compound & space group & system & method & remark & result & measured \\
\hline
Ga2Al5As7 & R3m & - & PBEsol & - & lowest Γ-point phonon frequency excluding acoustic modes (imaginary reported as negative) 36.54 cm-1 & - \\
ordered InAs₀.₄Sb₀.₆ & No. 119 & - & HISS+SOC & - & computed band gap Eg 0.22 eV & InAs0.4Sb0.6 (alloy, F-43m): optical gap 0.1 eV (298 K, approximate composition of gap minimum; may be raised by Moss-Burstein shift, optical absorption) \\
SnPt₂MgSr & No. 119 & - & PBEsol & - & near-Fermi-level density of states (DOS, window half-width ≈ 0.2 eV) 0.441 states/eV per atom; Voigt–Reuss–Hill shear modulus 26.26 GPa; Hill-averaged Young's modulus 71.88 GPa; C11 110.8 GPa; C12 70.50 GPa; C13 81.31 GPa & - \\
AgGeNO & No. 26 & - & PBEsol & - & bulk elastic modulus 71 GPa & - \\
Nb4GeC2Sb & P-6m2 & - & PET-OMAD-S (machine-learned potential) & - & ΔEf -0.56 eV/atom & - \\
Na4BaAs2 & R-3m & - & WC & - & Debye temperature from elastic wave velocities 252.2 K & - \\
Be₄SO₃ & No. 215 & - & HSE06 & - & V/N 8.5 Å^3/atom & - \\
full-Heusler Pd₂MgSb & - & - & LDA & - & bulk elastic modulus 134 GPa & - \\
Cd₃MgSeTe₃ & No. 38 & - & HSE06 & - & me* 0.13 m₀ & - \\
post-perovskite MgGeO3 & Cmcm & -1% biaxial strain in the (100) plane & r²SCAN & - & lowest Γ-point phonon frequency excluding acoustic modes (imaginary reported as negative) 128.6 cm-1; ε∞ (isotropic average) 3.635; zero-frequency electronic refractive index (directional average) 1.907 & unstrained MgGeO3 (phase not stated): refractive index 1.759 (at 589 nm, greatest principal value) \\
WZrTa2Ge2 & I4mm & on the lattice of HfZrTa2Ge2 & r²SCAN & - & average nearest-neighbor distance ⟨dNN⟩ 2.742 Å; mean W-site bond distance (CN = 5) 2.789 Å & - \\
Ru₂YLuSi₂ & No. 99 & - & HSE06 & - & ΔEf -0.98 eV/atom & - \\
Pd₄HfMg₃ & No. 123 & - & PET-OMat-S (machine-learned potential) & without LO-TO splitting & highest phonon wavenumber at q = 0 (without LO–TO splitting) 282 cm-1 & - \\
Rb2VBr4I2 & C2/m & - & PBEsol & - & near-Fermi-level density of states (DOS, window half-width ≈ 0.2 eV) 0.717 states/eV per atom; spin polarization near EF 99.10 %; largest single-site spin moment (m_max) 1.102 Bohr magnetons & - \\
Sn₂Sb₂Se₅ & No. 8 & - & HSE06 & - & V/N 28.6 Å^3/atom & - \\
InY4Ga3 & P4/mmm & - & PBEsol & - & computed band gap Eg 0.00 eV & - \\